{"compound": "VAlO3", "space_group": "P21/m", "system": "(100) surface, 9.8 Å film", "method": "PET-OMat-S (machine-learned potential)", "remark": "not the ground state", "surface energy per unit area [J/m^2]": 1.41}
{"compound": "Mg2Zr2Zn", "space_group": "I4/mmm", "system": "(001) surface, 10.3 Å film", "method": "TM", "remark": "doubtful: it includes the strain energy of another functional's geometry", "surface energy per unit area [J/m^2]": 0.88}
{"compound": "Ca3Y", "space_group": "#129", "system": "(1 0 0) slab, 9.4 Å film", "method": "WC", "remark": "doubtful: it includes the strain energy of another functional's geometry", "surface energy per unit area [J/m^2]": 0.84}
{"compound": "NbSiSb", "space_group": "#129", "system": "(1 0 0) slab, 7.3 Å film", "method": "r²SCAN+SOC", "surface energy per unit area [J/m^2]": 1.70}
{"compound": "HgZn3SSe3", "space_group": "#8", "system": "(0 1 0) slab, 8.0 Å film", "method": "HSE", "surface energy per unit area [J/m^2]": 0.29}
{"compound": "Al3PAs2", "space_group": "#186", "system": "(10-10) slab, 6.9 Å film", "method": "vdW-DF-cx", "remark": "doubtful: it includes the strain energy of another functional's geometry", "surface energy per unit area [J/m^2]": 0.86}
{"compound": "IrRh3", "space_group": "#221", "system": "(1 1 1) slab, 6.6 Å film", "method": "GGA-PBEsol", "surface energy per unit area [J/m^2]": 2.50}
{"compound": "NbRh2Al", "space_group": "P4/mmm", "system": "(110) surface, 8.1 Å film", "method": "PET-OMat-S (machine-learned potential)", "surface energy per unit area [J/m^2]": 2.21}
{"compound": "Mg3PdAl3Ge2", "space_group": "#189", "system": "(10-10) slab, 11.7 Å film", "method": "PET-OMat-S (machine-learned potential)", "surface energy per unit area [J/m^2]": 0.79}
{"compound": "MgCrO3", "space_group": "#148", "system": "(0001) slab, 9.1 Å film", "method": "GGA-PBEsol", "surface energy per unit area [J/m^2]": 0.85}
{"compound": "Zn2Al3", "space_group": "#164", "system": "(11-20) slab, 9.8 Å film", "method": "HSE", "remark": "doubtful: it includes the strain energy of another functional's geometry", "surface energy per unit area [J/m^2]": 0.88}
{"compound": "WC-type ZrSe", "system": "(11-20) slab, 21.2 Å film", "method": "MS-PBEl", "remark": "doubtful: it includes the strain energy of another functional's geometry", "surface energy per unit area [J/m^2]": 1.43}